Calculated properties

At the ωB97X-D3(BJ) level, the gas-phase reaction Hf(CH3)2Cp2 + SiH3OH → Hf(OSiH3)(CH3)2Cp + CpH (second reactant: a molecular model of a lone silanol, in its smallest model; surface modeled: silica) shows a ΔrS(298 K, 1 bar) of 40.8 J/(mol K).
According to binary-encounter-Bethe (BEB) theory on Hartree-Fock orbitals with an ωB97M-V threshold, gaseous Pd(OH)(dmap) (name: (1-dimethylamino-2-propoxo)(hydroxo)palladium) (remark: not checked against measurements) has a total electron-impact ionization cross section at 50 eV of 20.6 Å², a total electron-impact ionization cross section at 70 eV of 22.6 Å², a total electron-impact ionization cross section at 100 eV of 22.7 Å², a total electron-impact ionization cross section at 200 eV of 18.9 Å², a total electron-impact ionization cross section at 500 eV of 11.5 Å² and a total electron-impact ionization cross section at 1000 eV of 7.10 Å².
According to HSE06, the H_i-La_Hf complex in hafnium oxide HfO2 (No. 29) (charge -1, spin 1/2, about C1 symmetry, nucleus: O with 2 Hf at 2.00 to 2.03 Å and 1 La at 2.40 Å, 2.47 Å from the atom with the most spin) (remark: this charge is never the stable one; the electron may be partly the host's own) has a p contribution to the site's PAW-sphere spin magnetisation of 0.027 electrons.
According to HISS, the Ni_i-N_Si complex in diamond cubic Si (overall spin moment 0 μB when the defect charge is +1, 1 μB when it is 0, metastable arrangement when it is 0) (remark: this method missed its lab check) has a donor level (+/0) above Ev of 0.51 eV and a donor level (+/0) below Ec of 0.91 eV.
At the r2SCAN level, the V_Sc-N_O complex in cubic Sc2O3 (+2 charge state, on the scandium site with 6 oxygen neighbors between 2.08 and 2.16 Å) (remark: such values missed their lab check, which had only other elements) shows an initial-state Sc 2p BE shift vs. pristine bulk (one atom, 3.0 Å from defect center) of 0.20 eV, an initial-state ΔEB(Sc 2p), defective minus perfect crystal, for a single atom 3.1 Å from the defect centre (lower signed value of 2 site types there) of 0.35 eV, an initial-state Sc 2p core-level binding energy shift relative to the pristine crystal for an atom 3.1 Å from the defect center (higher value of 2 inequivalent site types at that distance) of 0.51 eV, an initial-state Sc 2p BE shift vs. pristine bulk (one atom, 3.5 Å from defect center) of 0.58 eV, an initial-state Sc 2p BE shift vs. pristine bulk (one atom, 3.6 Å from defect center) of 0.56 eV and an initial-state Sc 2p BE shift vs. pristine bulk (one atom, 3.7 Å from defect center) of 0.12 eV.
At the harmonic transition-state theory on RPBE//rev-vdW-DF2 level, the loss of one Cl atom from adsorbed MoO2Cl2 to the Mo(321) surface, leaving MoO2Cl* and Cl*, at a silicon precoverage of 5.4 atoms per nm² (slab cell with a surface area of 1.11 nm²) (remark: it may split as it lands; the barrier may be too high, as the path starts above the reactants' lowest state; may be too fast, as any rise to the separated fragments isn't counted) shows a log10 of the rate constant of the forward reaction in s⁻¹ at 200 °C of 8.4, a log10 of the rate constant of the forward reaction in s⁻¹ at 300 °C of 9.3 and a log10 of the rate constant of the forward reaction in s⁻¹ at 400 °C of 9.9.
According to PBEsol on HSE06 geometries, Al on Zr's site next to N on O's site in HfZrO4 (Pc) (polar orthorhombic phase, Hf and Zr in alternate (001) planes, charge +3, spin 1/2, on the O site with 1 Hf and 2 Zr at a mean 2.11 Å, about C1 symmetry, nucleus: Hf with 7 O at 2.06 to 2.30 Å, 3.1 Å from the atom with the most spin) (remark: the isotropic part lacks core polarization) has an isotropic component of the ¹⁷⁷Hf hyperfine tensor of 22.5 MHz and a ¹⁷⁷Hf anisotropic hyperfine parameter b (A∥ = a + 2b) of 3.28 MHz.
According to r2SCAN, an O atom (bonded to 1 In, 1 Ga and 2 Zn; 3.12 Å from the defect) at interstitial H (charge +1; as a hydroxyl; nearest metals Ga at 2.2 Å, Zn at 2.4 Å, Zn at 2.6 Å, Ga at 2.9 Å and In at 2.9 Å) in amorphous oxide with a metal composition of In:Ga:Zn = 2:1:3 (remark: not checked against measurements; a learned potential made the glass; without the cell's charged background, about 0.2 eV higher per unit of positive charge; with the core hole its sign may differ) has an O 1s XPS binding energy shift (initial-state approximation) referenced to the mean of all O sites in the defect-free film of 0.27 eV and an initial-state oxygen 1s core-electron binding energy minus that of the same atom without the defect of -0.06 eV.
According to PBEsol + Landauer transport, RuAl (CsCl structure) Σ3 (111)[1-10] STGB containing Ti substituted for Al (solute coverage of 3.24 nm⁻²) (remark: the same calculation in r2SCAN missed its lab check on pure metals' clean boundaries; the solute hardly binds there; the solute's site lies off the boundary plane; may not be converged) has a ΔγGB (specific resistance change from the clean GB) of -0.060 fΩ m², a specific resistance (resistance × area) of 1.43 fΩ m², an electron reflection coefficient R (mean) of 66.5 % and a Landauer conductance per unit area of 0.4642 ×10¹⁵ S/m².
According to rev-vdW-DF2 with HSE06 band edges, Te on Sb's site in Al4Sb3As (P-43m) (an ordered alloy, with the pure elements as reservoirs) (remark: not checked against measurements) has a formation energy ΔEf with the Fermi level at the center of the bandgap of -0.26 eV and a ground-state defect charge for EF − EV = Eg/2 of 1 e.
According to PBEsol on HSE06 geometries, the Be_Si-B_C complex in 4H-SiC (4H polytype, charge 0, spin 1/2, on the hexagonal site of Si and the quasi-cubic site of C, about Cs symmetry, nucleus: Si with 3 C at 1.87 to 1.90 Å and 1 B at 1.93 Å, 1.93 Å from the atom with the most spin) (remark: this charge is never the stable one; probably depends on the cell's size; the isotropic part lacks core polarization) has a ²⁹Si isotropic hf coupling (Axx + Ayy + Azz)/3 of 6.61 MHz and an A_dip(²⁹Si) (A∥ = A_iso + 2A_dip) of 0.24 MHz.
At the B2GP-PLYP-D3(BJ)//ωB97X-D3(BJ) level, gaseous Ir(NH2)2 (name: diamidoiridium) (remark: not checked against measurements; spin-contaminated; this method's vertical and adiabatic electronic energies are in an impossible order, so at least one is poor) shows an adiabatic EA of 1.13 eV.